First-principles data

* Ag5Au (Cmmm): r²SCAN nearest-neighbour Ag–Ag distance 2.90 angstrom, closest Ag–Au contact distance 2.90 angstrom
* MnO3Pb (C2/c, No. 15): r2SCAN+U closest Mn–O contact distance 1.88 angstrom, closest Pb–O contact distance 2.53 angstrom
* FeMoO6Pa (P-31c, No. 163): r2SCAN+U closest Mo–O contact distance 2.03 angstrom, closest Fe–O contact distance 2.09 angstrom, closest Pa–O contact distance 2.18 angstrom
* AsCl6Fr2Tl (Fm-3m, No. 225): r2SCAN+rVV10 closest As–Cl contact distance 2.49 angstrom, closest Tl–Cl contact distance 2.96 angstrom, closest Fr–Cl contact distance 3.87 angstrom
* ScMgSn4 (I4/mcm): r²SCAN closest Mg–Sn contact distance 2.98 angstrom, closest Sc–Sn contact distance 3.10 angstrom
* Br6MgPmRb (P-31c, No. 163): r2SCAN+rVV10 closest Mg–Br contact distance 2.69 angstrom, closest Pm–Br contact distance 2.87 angstrom, closest Rb–Br contact distance 3.37 angstrom
* MnCoAlB2 (Amm2): r²SCAN nearest-neighbour B–B distance 1.75 angstrom, closest Co–B contact distance 2.14 angstrom, closest Mn–B contact distance 2.14 angstrom, closest Al–B contact distance 2.23 angstrom
* Bi2S9Y4 (P-3c1, No. 165): r2SCAN+rVV10 closest Y–S contact distance 2.69 angstrom, closest Bi–S contact distance 2.78 angstrom
* Cl2H3K5 (C2/m, No. 12): r2SCAN+rVV10 closest K–H contact distance 2.62 angstrom, closest K–Cl contact distance 3.15 angstrom
* BaGa2Ir3 (P6/mmm, No. 191): r²SCAN closest Ir–Ga contact distance 2.54 angstrom, closest Ba–Ga contact distance 3.31 angstrom
* CaCu2In (Pmma, No. 51): r²SCAN nearest-neighbour Cu–Cu distance 2.51 angstrom, closest Cu–In contact distance 2.72 angstrom, closest Ca–Cu contact distance 2.87 angstrom
* CrLuO6Po (P-31c, No. 163): r²SCAN closest Cr–O contact distance 1.95 angstrom, closest Po–O contact distance 2.09 angstrom, closest Lu–O contact distance 2.25 angstrom
* Au3GeIn (P21/m, No. 11): r²SCAN closest Au–Ge contact distance 2.54 angstrom, closest Au–In contact distance 2.88 angstrom
* K2NbCl6 (P4/mnc): r2SCAN+rVV10 closest Nb–Cl contact distance 2.41 angstrom, closest K–Cl contact distance 3.22 angstrom
* AsGdORh (P4/nmm, No. 129): r²SCAN closest Gd–O contact distance 2.29 angstrom, closest Rh–As contact distance 2.43 angstrom
* Ba3Ga4Ir4 (I-43m, No. 217): r²SCAN closest Ir–Ga contact distance 2.49 angstrom, closest Ba–Ga contact distance 3.24 angstrom
* ClCs4P (R-3m, No. 166): r2SCAN+rVV10 closest Cs–P contact distance 3.30 angstrom, closest Cs–Cl contact distance 3.58 angstrom
* Al2Ca2Zn (C2/m, No. 12): r²SCAN closest Zn–Al contact distance 2.61 angstrom, closest Ca–Al contact distance 3.16 angstrom
* TbPd2Si (Pnma): r²SCAN closest Pd–Si contact distance 2.48 angstrom, closest Tb–Pd contact distance 2.96 angstrom
* CrMnPd14 (P4/mmm): r²SCAN closest Cr–Pd contact distance 2.73 angstrom, nearest-neighbour Pd–Pd distance 2.73 angstrom, closest Mn–Pd contact distance 2.74 angstrom
* FeC6O4Cl2·3H2O (C2/c, No. 15): r2SCAN+U+rVV10 closest H–O contact distance 0.97 angstrom, closest C–O contact distance 1.26 angstrom, nearest-neighbour C–C distance 1.39 angstrom, closest C–Cl contact distance 1.73 angstrom, closest Fe–O contact distance 2.08 angstrom
* NbV4Ru5 (P4/mmm): r²SCAN closest V–Ru contact distance 2.48 angstrom, closest Nb–Ru contact distance 2.90 angstrom
* Ag2Sn4Y3 (C2/m, No. 12): r²SCAN closest Ag–Sn contact distance 2.76 angstrom, closest Y–Ag contact distance 3.08 angstrom, closest Y–Sn contact distance 3.17 angstrom
* Au2Pd3Pt2 (P-1, No. 2): r²SCAN nearest-neighbour Pt–Pt distance 2.76 angstrom, closest Pd–Au contact distance 2.78 angstrom, nearest-neighbour Pd–Pd distance 2.78 angstrom